Computed values

formula, symmetry, system, method, remark, quadrupole coupling eQVzz/h of ²⁵Mg [MHz], net spin on the atom (in its Voronoi cell) [electrons]
h-boron nitride, -, "magnesium incorporated on the boron sublattice paired with the nitrogen vacancy, at the measured lattice, charge -1, spin 1/2, about Cs symmetry, nucleus: Mg with 3 N at 1.91 to 2.34 Å, part of the defect, 2.36 Å from the atom with the most spin", DD-PBE0 on HSE06 geometries, -, 17.8, 0.089
periclase (magnesium oxide), -, "lithium incorporated on the magnesium sublattice paired with sodium incorporated on the magnesium sublattice, charge 0, spin 1, about C2v symmetry, nucleus: Mg with 6 O at 2.02 to 2.14 Å, 2.14 Å from the atom with the most spin, mean of 2 alike", DD-PBE0 on HSE06 geometries, "HSE06, which gave the structure, may spread the hole too far", 4.19, 0.003
alpha-Al2O3, R-3c, "Mg on Al's site next to N on O's site, charge +3, spin 1/2, about C1 symmetry, nucleus: Mg with 5 O at 1.89 to 2.16 Å and 1 N at 2.11 Å, part of the defect, 2.11 Å from the atom with the most spin", DD-PBE0 on HSE06 geometries, -, -14.8, 0.006